DFT results

Bi1 I6 In1 K2 (No. 146) by PET-OMat-S (machine-learned potential) → energy of formation -1.01 eV/atom
Mo2 S8 Ta1 W1 (No. 156) by SCAN+rVV10 → energy of formation -1.02 eV/atom
As2 Ga1 In3 P2 (No. 25) by PET-OMAD-S (machine-learned potential) → energy of formation -0.23 eV/atom
Li1 Na1 Se2 Zn1 (No. 156) by LDA → energy of formation -1.01 eV/atom
Hf2 N1 Zn1 (No. 166) by PBEsol → energy of formation -1.04 eV/atom
Pb3 S2 Te3 Zn2 (No. 8) by WC (remark: doubtful: it includes the strain energy of another functional's geometry) → energy of formation -0.34 eV/atom
Cd1 Cu2 S1 Se1 Sn1 Te2 (No. 8) by r2SCAN → energy of formation -0.36 eV/atom
Ag3 Co2 (No. 166) by LDA (remark: doubtful: it includes the strain energy of another functional's geometry) → energy of formation 0.47 eV/atom
Mo1 Ti1 (No. 227) by HSE06 → energy of formation 0.00 eV/atom
4H-SnS2 (P63mc) by PET-MAD-S 1.6+D3(BJ) (machine-learned potential) → energy of formation -0.60 eV/atom; vs observed: SnS2 (berndtite, P-3m1): formation enthalpy -40 kcal/mol, or -0.578 eV/atom
YAgGa (P-6m2) by r2SCAN → energy of formation -0.57 eV/atom
Al3 Ga1 In1 P5 (No. 160) by optB88-vdW (remark: doubtful: it includes the strain energy of another functional's geometry) → energy of formation -0.56 eV/atom